Simulation summary

monoclinic ZrO2 [P21/c], Ca on Zr's site next to Si on Zr's site, charge -1, spin 1/2, about C1 symmetry, nucleus: Zr with 7 O at 2.03 to 2.24 Å, 2.22 Å from the atom with the most spin by HSE06 (remark: this charge is never the stable one; the isotropic part is numerically unsure by about 3 MHz; the isotropic part lacks core polarization) -> A(⁹¹Zr) principal value (smallest in magnitude) 6.86 MHz, intermediate-magnitude principal value of the ⁹¹Zr hyperfine tensor 6.99 MHz, largest-magnitude principal value of the ⁹¹Zr hyperfine tensor 8.20 MHz